Simulation summary

| formula | space group | theory | result |
|---|---|---|---|
| Al2Fe2YC | P4/mmm | HSE06 hybrid DFT | density of states within about 0.4 eV of the Fermi level 0.236 states/eV per atom; highest zone-centre vibration of the computed cell 710.4 cm⁻¹ |
| Nb2Zr | Fmmm | AM05 | density of states within about 0.4 eV of the Fermi level 1.381 states/eV per atom |
| CrPtPdCu | F222 | HSE06 hybrid DFT | density of states within about 0.4 eV of the Fermi level 0.438 states/eV per atom; spin polarisation near the Fermi level 46.60 %; largest spin moment on one atom 3.430 μB |
| Sc2Ni3Rh3B4 | Cmmm | r2SCAN-L | density of states within about 0.4 eV of the Fermi level 0.423 states/eV per atom |
| Hg4SiGe3Te4 | P3m1 | r2SCAN+rVV10 | density of states within about 0.4 eV of the Fermi level 0.228 states/eV per atom; highest zone-centre vibration of the computed cell 227.5 cm⁻¹; energy of mixing from HgGeTe and HgSiTe in the P3m1 structure 0.303 meV/atom |
| Ru4V3Zr | Im-3m | HSE06 hybrid DFT | density of states within about 0.4 eV of the Fermi level 0.507 states/eV per atom; spin polarisation near the Fermi level 67.96 %; largest spin moment on one atom 1.614 μB; energy of mixing from VRu and ZrRu in the Pm-3m structure -21.13 meV/atom |
| Nb4W2C5Si | P3m1 | HSE06 hybrid DFT | density of states within about 0.4 eV of the Fermi level 0.410 states/eV per atom |
| ZrRu6Si4 | P-6m2 | r2SCAN+rVV10 | density of states within about 0.4 eV of the Fermi level 0.783 states/eV per atom |
| cubic perovskite SrNbO3 | Pm-3m | r2SCAN meta-GGA | density of states within about 0.4 eV of the Fermi level 0.244 states/eV per atom; highest zone-centre vibration of the computed cell 756.8 cm⁻¹ |
| VAu5 | P2/m | PBEsol+SOC | density of states within about 0.4 eV of the Fermi level 0.712 states/eV per atom; largest spin moment on one atom 2.257 μB; largest orbital moment on one atom, in size 0.066 μB |
| Y2La3Si2O12 | C2/m | HSEsol | density of states within about 0.4 eV of the Fermi level 0.327 states/eV per atom |
| Mn4Al3In | I4/mmm | r2SCAN meta-GGA | density of states within about 0.4 eV of the Fermi level 0.576 states/eV per atom; spin polarisation near the Fermi level -27.39 %; highest zone-centre vibration of the computed cell 333.7 cm⁻¹; largest spin moment on one atom 3.166 μB; energy of mixing from MnAl and MnIn in the P4/mmm structure 68.34 meV/atom |